DFT results

HBr-dosed m-HfO2(-111), initially clean, at an uptake of 3.1 HBr nm⁻² (in-plane supercell area: 1.31 nm2) was studied in r2SCAN+rVV10 (remark: a rebuilt layer, which a real surface needn't reach; from a provisional projection), where its mean ICOHP of the intact back bonds to Hf before the modification (surface O bonded to 1 H of the added atoms) equals -7.00 eV and its mean ICOHP of the intact back bonds to Hf after the modification (surface O bonded to 1 H of the added atoms) equals -4.47 eV.